free-standing (100) slab of polar orthorhombic (Pca21) ZrO2 with 3 cation layers, c as the polar axis, unpassivated | r²SCAN+rVV10 (remark: not checked against measurements; it may have no barrier to the lower form; only metastable) | cation Bader charge averaged over cation layer 1 (layer 1 at the face with the higher vacuum level) 2.57 e | cation Bader charge averaged over cation layer 2 (layer 1 at the face with the higher vacuum level) 2.67 e | cation Bader charge averaged over cation layer 3 (layer 1 at the face with the higher vacuum level) 2.60 e